DFT results

Formula	Space group	Case	Theory	Remark	Result
BiAuRb2Cs3Sb	R3m	-	PBEsol	-	hole effective mass (harmonic mean over directions) 0.859 m₀
Ga2SeSTe	Cc	-	mTASK	doubtful	hole effective mass (harmonic mean over directions) 0.705 m₀
TiZrK2O6	Cm	+1.6% axial strain along [100] at fixed cross-section	r2SCAN	doubtful	hole effective mass (harmonic mean over directions) 4.608 m₀
Cs3SO4F	I4/mcm	-	MVS	doubtful	hole effective mass (harmonic mean over directions) 5.288 m₀
PbCaK2I6	Fm-3m	in the K2CaPbBr6 lattice	PBEsol	-	hole effective mass (harmonic mean over directions) 0.784 m₀; median ħω of optical transitions 5.672 eV
Cs2SeS2	Cmc21	ε_[001] = -1%, uniaxial	r2SCAN	-	hole effective mass (harmonic mean over directions) 3.183 m₀; energy relative to the unstrained structure 0.245 meV per atom; uniaxial tensile stress (negative in compression) -0.171 GPa
Ge6H14O5	C2	at 3 gigapascals	HISS	doubtful	hole effective mass (harmonic mean over directions) 1.394 m₀
C8H6N2O2S4	P-1	at 1.5 gigapascals	PBEsol+D3	-	hole effective mass (harmonic mean over directions) 0.600 m₀